{"formula": "Si", "case": "substitutional In impurity paired with a Si self-interstitial, charge 0, spin 1/2, about Cs symmetry, nucleus: Si with 4 Si at 2.35 to 2.40 Å, 2.73 Å from the atom with the most spin", "xc": "PBEsol on HSE06 geometries", "remark": "probably depends on the cell's size", "atomic spin population (Voronoi partitioning) [electrons]": 0.026}